r²SCAN gives a neutral Vac_N center (next to 4 In and 2 Sc) in ScInN2 (P-1) (24-atom cell, from the pure elements) a formation enthalpy of 2.42 eV.